Simulation summary

We ran r2SCAN on Mg$_{4}$Te$_{3}$Se in Pm$\bar{3}$m, #221 (remark: doubtful: the cell and its end members may not have kept one structure) and found that its formation energy referenced to the Fm$\bar{3}$m phases of MgSe and MgTe is 40.74 meV per atom.
When Mg$_{2}$TeSe in P4/mmm, #123 is calculated with BLYP+D3(BJ), the formation energy referenced to the Fm$\bar{3}$m phases of MgSe and MgTe is 56.20 meV per atom.
When Mg4TeSe3 in Pm-3m is calculated with LDA, the formation energy referenced to the Fm$\bar{3}$m phases of MgSe and MgTe is 43.87 meV per atom.